DFT results

Formula  Symmetry  System  Theory  Remark  Result
Y4AgIn  P4/mmm  (110) surface plane, film thickness 10.0 Å  HISS  -  density of states within about 0.2 eV of the Fermi level 0.922 states/eV per atom
Fe3Pd5  P4/mmm  (110) surface plane, film thickness 9.6 Å  HSEsol  -  magnetic moment 1.4 μB per atom
KOsF6  R-3  -  HSE06  -  calculated band gap 3.7 eV
Ti10Ga6N  P-31m  W substituting for Ti (site 2 of 3), 1 in 20  r2SCAN  -  lattice constant a 7.560 Å; lattice constant c 5.237 Å; mean distance from the doped site to its 8 nearest neighbours 2.623 Å; change in volume per atom -0.494 %
Si8C7Ge  F-43m  neutral C vacancy (site 2 of 2), 64-atom cell  HSE06  -  calculated gap between filled and empty levels 0.000 eV
Ba2Se3  P-1  -  r2SCAN  -  volume 34 Å³ per atom
VNi2Al3  P4/mmm  -  optB86b-vdW  -  density of states within about 0.2 eV of the Fermi level 0.453 states/eV per atom
Pt2Te  P63/mmc  (0001) surface plane, film thickness 4.3 Å  HISS  doubtful  work function 4.7 eV